DFT results

| compound | space group | system | method | remark | result | expt. |
|---|---|---|---|---|---|---|
| NaAlSbH | P63mc | - | r²SCAN | - | lowest zone-center optical phonon frequency (negative if imaginary) 42.75 cm^-1 | - |
| CuAu-ordered Ga₀.₅Al₀.₅As | P4̄m2, tetragonal | - | GGA-PBEsol | - | lowest zone-center optical phonon frequency (negative if imaginary) 83.32 cm^-1; average κ_L at 300 K 36.14 W/m-K; lattice thermal conductivity κ_⊥ (normal to c) at 300 K 38.10 W/m-K; c-axis component of the lattice thermal conductivity tensor at 300 K 32.22 W/m-K; isotropic average of the lattice thermal conductivity tensor at 300 K in the absence of isotopic disorder 36.64 W/m-K | Ga0.5Al0.5As (alloy, F-43m): thermal conductivity = 11 W/(m K) (alloy) |
| K2MgZnAu2Se4 | C222 | - | PET-OMat-S+D3(BJ) (machine-learned potential) | doubtful: the cell and its end members may not have kept one structure | mixing energy relative to KMgAuSe₂ and KZnAuSe₂ in the P2/c structure 2.711 meV atom⁻¹ | - |
| hexagonal TiPdAl | P6₃/mmc, hexagonal | -1% (0001) biaxial strain | HSE | - | theoretical bandgap energy 0.0 eV | - |
| orthorhombic BaAu₂P₄ | Fddd, orthorhombic | +1% (010) biaxial strain | GGA-PBEsol | - | lowest zone-center optical phonon frequency (negative if imaginary) 11.71 cm^-1 | - |
| hexagonal ZrS₂ | P6₃mc, hexagonal | - | HSE06+D3 | - | lowest zone-center optical phonon frequency (negative if imaginary) 16.37 cm^-1 | - |
| rhombohedral CoPtSi₄ | R3̄m, rhombohedral | - | HSE | - | density of states N(E) averaged over approximately E_F ± 0.2 eV 0.152 states/eV per atom; G_Hill 54.33 GPa; aggregate Young's modulus Y (VRH) 148.4 GPa; elastic stiffness constant C11 261.8 GPa; elastic stiffness constant C12 130.7 GPa; elastic stiffness constant C13 153.6 GPa | - |
| monoclinic Rb₄HClBr₂ | P2/m, monoclinic | - | GGA-PBEsol | - | cell volume per atom 36 Å³ per atom | - |
| monoclinic ordered Ga₀.₄Al₀.₆As | Cm, monoclinic | [100] axis strained uniaxially by -2.4% | HSE | - | theoretical bandgap energy 1.9 eV | - |
| tetragonal ordered Ga₀.₅Al₀.₅P | I4̄2d, tetragonal | - | AM05 | - | energy relative to the R3m phase 0.35 meV atom⁻¹ | - |
| rhombohedral In₃Ga₂P₃Sb₂ | R3m, rhombohedral | - | PET-OMat-S+D3(BJ) (machine-learned potential) | without LO-TO splitting | highest Γ-point phonon frequency 347 cm^-1 | - |
| tetragonal ordered BeS₀.₅Te₀.₅ | I4̄2d, tetragonal | - | GGA-PBEsol | - | static ε_r 8 | - |